Calculated properties

gadolinium silver selenide (GdAgSe2) in No. 109 by r²SCAN+rVV10 shifted to the HSE06 gap → ordinary index no at 589 nm (E ⊥ c) 3.24, index of refraction along c at a wavelength of 589 nm 3.02
TbSb3S6 in No. 11 by r²SCAN+rVV10 shifted to the HSE06 gap → real part of the refractive index at 589 nm with the electric field 31° off the a axis 3.22, index of refraction for b-polarized light (589 nm) 3.54, 589 nm refractive index for polarization 40° off the c-axis 3.65
LiAc2SbO6 in C2/m by r²SCAN shifted to the HSE06 gap → 589 nm index of refraction with vibration direction approximately normal to (100) 2.00, index of refraction for b-polarized light (589 nm) 2.00, 589 nm refractive index for polarization 5° off the c-axis 2.02
RaMg2Bi2 in P-3m1 by r²SCAN shifted to the HSE06 gap + spin-orbit coupling → ordinary index no at 589 nm (E ⊥ c) 4.10, index of refraction along c at a wavelength of 589 nm 3.55
lithium silver bismuth bromide (Li2AgBiBr6) in No. 5 by r²SCAN shifted to the HSE06 gap + spin-orbit coupling → 589 nm refractive index for polarization 27° off the c-axis 2.29, real part of the refractive index at 589 nm with the electric field 46° off the a axis 2.46, index of refraction for b-polarized light (589 nm) 2.49
scandium hafnium tantalum oxide (ScHfTaO6) in No. 102 by r²SCAN shifted to the HSE06 gap → ordinary index no at 589 nm (E ⊥ c) 2.08, index of refraction along c at a wavelength of 589 nm 2.19
potassium sodium selenide (KNaSe3) in No. 36 by r²SCAN+rVV10 shifted to the HSE06 gap → refractive index along the a axis at 589 nm 3.52, index of refraction for b-polarized light (589 nm) 2.21, index of refraction along c at a wavelength of 589 nm 2.81
Cs4FeO4 in P21/c by r²SCAN+U shifted to the HSE06 gap → 589 nm refractive index for polarization 20° off the c-axis 1.90, index of refraction for b-polarized light (589 nm) 2.04, real part of the refractive index at 589 nm with the electric field 11° off the a axis 2.05
Na2In2GeS6 in No. 9 by r²SCAN+rVV10 shifted to the HSE06 gap → index of refraction for b-polarized light (589 nm) 2.20, real part of the refractive index at 589 nm with the electric field 14° off the a axis 2.25, 589 nm refractive index for polarization 33° off the c-axis 2.26
Tutton salt (NH4)2Ni(SO4)2·6H2O by r²SCAN+U+rVV10 shifted to the HSE06 gap → real part of the refractive index at 589 nm with the electric field 8° off the a axis 1.53, index of refraction for b-polarized light (589 nm) 1.54, n (λ = 589 nm, E nearly ⊥ ab) 1.54; vs observed: refractive index = 1.5007 (monoclinic, at 589 nm)
Hf2Ni2AlSb in I-42d by r²SCAN shifted to the HSE06 gap → ordinary index no at 589 nm (E ⊥ c) 4.45, index of refraction along c at a wavelength of 589 nm 4.83
La2GeB2O8 in No. 60 by r²SCAN shifted to the HSE06 gap → refractive index along the a axis at 589 nm 1.89, index of refraction for b-polarized light (589 nm) 1.85, index of refraction along c at a wavelength of 589 nm 1.85
CsHoCoSe3 in Cmcm by r²SCAN+rVV10 shifted to the HSE06 gap → refractive index along the a axis at 589 nm 2.65, index of refraction for b-polarized light (589 nm) 2.26, index of refraction along c at a wavelength of 589 nm 2.74
Rb4La3NpSe8 in R-3m by r²SCAN+rVV10 shifted to the HSE06 gap → ordinary index no at 589 nm (E ⊥ c) 2.55, index of refraction along c at a wavelength of 589 nm 2.22
C2H10As2N2O4 in No. 15 by r²SCAN+rVV10 shifted to the HSE06 gap → real part of the refractive index at 589 nm with the electric field 6° off the a axis 1.69, n (λ = 589 nm, E nearly ⊥ ab) 1.76, index of refraction for b-polarized light (589 nm) 1.76
mercury aluminum chloride (HgAl2Cl8) in No. 15 by r²SCAN+rVV10 shifted to the HSE06 gap → 589 nm index of refraction with vibration direction approximately normal to (100) 1.78, index of refraction for b-polarized light (589 nm) 1.80, 589 nm refractive index for polarization 4° off the c-axis 1.81
Li3SmTb2Te6 in C2/m by r²SCAN+rVV10 shifted to the HSE06 gap → refractive index n for 589 nm light polarised normal to (001) 3.03, index of refraction for b-polarized light (589 nm) 3.30, refractive index along the a axis at 589 nm 3.30
C10H6N2O4S2 in No. 14 by r²SCAN+rVV10 shifted to the HSE06 gap → index of refraction for b-polarized light (589 nm) 1.17, 589 nm refractive index for polarization 14° off the c-axis 1.80, real part of the refractive index at 589 nm with the electric field 46° off the a axis 2.11
C14H34CuN4O18S2 in No. 2 by r²SCAN+rVV10 shifted to the HSE06 gap → real part of the refractive index at 589 nm with the electric field 16° off the a axis 1.48, 589 nm refractive index for polarization 17° off the c-axis 1.64, principal refractive index at 589 nm (27° from b) 1.71
Rb2BiMoO4(PO4) in No. 73 by r²SCAN shifted to the HSE06 gap → refractive index along the a axis at 589 nm 1.84, index of refraction for b-polarized light (589 nm) 1.87, index of refraction along c at a wavelength of 589 nm 1.85
C15H13NO2 in No. 2 by r²SCAN+rVV10 shifted to the HSE06 gap → real part of the refractive index at 589 nm with the electric field 18° off the a axis 1.64, principal refractive index at 589 nm (38° from b) 2.01, principal refractive index at 589 nm (53° from b) 3.68
FrBrCl2 in R-3m by r²SCAN+rVV10 shifted to the HSE06 gap → ordinary index no at 589 nm (E ⊥ c) 1.67, index of refraction along c at a wavelength of 589 nm 2.57
C7H14ClNS2Sn in No. 2 by r²SCAN+rVV10 shifted to the HSE06 gap → real part of the refractive index at 589 nm with the electric field 50° off the a axis 1.71, 589 nm refractive index for polarization 36° off the c-axis 1.88, principal refractive index at 589 nm (52° from b) 1.91
C8H23Cl2N3V in No. 9 by r²SCAN+rVV10 shifted to the HSE06 gap → refractive index along the a axis at 589 nm 1.56, refractive index n for 589 nm light polarised normal to (001) 1.58, index of refraction for b-polarized light (589 nm) 1.68
magnesium copper phosphide (MgCu2P4) in No. 70 by r²SCAN shifted to the HSE06 gap → refractive index along the a axis at 589 nm 4.19, index of refraction for b-polarized light (589 nm) 4.38, index of refraction along c at a wavelength of 589 nm 4.58
LuAg(CO3)2 in No. 15 by r²SCAN shifted to the HSE06 gap → index of refraction for b-polarized light (589 nm) 1.73, 589 nm refractive index for polarization 8° off the c-axis 1.78, 589 nm index of refraction with vibration direction approximately normal to (100) 1.84
C7H10N2O2 in No. 2 by r²SCAN+rVV10 shifted to the HSE06 gap → 589 nm refractive index for polarization 38° off the c-axis 1.51, real part of the refractive index at 589 nm with the electric field 25° off the a axis 1.76, principal refractive index at 589 nm (61° from b) 1.94
lithium cerium arsenide (Li2CeAs2) in No. 164 by r²SCAN shifted to the HSE06 gap → ordinary index no at 589 nm (E ⊥ c) 4.47, index of refraction along c at a wavelength of 589 nm 3.90
potassium thallium indium bromide (K2Tl3InBr6) in No. 12 by r²SCAN+rVV10 shifted to the HSE06 gap → 589 nm index of refraction with vibration direction approximately normal to (100) 2.15, index of refraction for b-polarized light (589 nm) 2.16, 589 nm refractive index for polarization 3° off the c-axis 2.17
lanthanum cobalt oxide (LaCo3O6) in No. 12 by r²SCAN+U shifted to the HSE06 gap → refractive index n for 589 nm light polarised normal to (001) 2.23, refractive index along the a axis at 589 nm 2.33, index of refraction for b-polarized light (589 nm) 2.33
Cs2Ga2O(BO3)2 in No. 14 by r²SCAN shifted to the HSE06 gap → index of refraction for b-polarized light (589 nm) 1.64, 589 nm refractive index for polarization 27° off the c-axis 1.64, real part of the refractive index at 589 nm with the electric field 41° off the a axis 1.65
Hf2ON2 in No. 1 by r²SCAN shifted to the HSE06 gap → 589 nm refractive index for polarization 41° off the c-axis 2.55, real part of the refractive index at 589 nm with the electric field 29° off the a axis 2.58, 589 nm refractive index for polarization 53° off the c-axis 2.60